Simulation summary

We ran optB88-vdW//r2SCAN+rVV10 on the reaction Hf(OiPr)4 → Hf(OiPr)3* + OiPr* (Hf(OiPr)4 = tetraisopropoxohafnium) at a full inhibitor layer of bis(dimethylamino)dimethylsilane (bound by SiMe2(NMe2)2 → SiC4H12N* + C2H6N*; 1.3 per nm²) on bare W(110) (1.48 nm² cell) (remark: not checked against measurements; the inhibitors move aside, over an unknown barrier) and found that its E(adsorbed products) − E(separated reactants) is 0.31 eV. We ran ωB97X-D3(BJ) on gaseous Ta(tBu)Cl4⁺ (doublet, cation of: (tert-butyl)tetrachlorotantalum) and found that its net Hirshfeld charge on the Ta atom is 0.69 e, its t-butyl Hirshfeld charge is 0.26 e, its Hirshfeld atomic charge of each Cl is 0.01 e, its integrated spin density on the Ta atom (Hirshfeld partitioning) is 0.17, its Hirshfeld spin population on the tert-butyl ligand is 0.74 and its Hirshfeld spin population on each Cl atom is 0.02.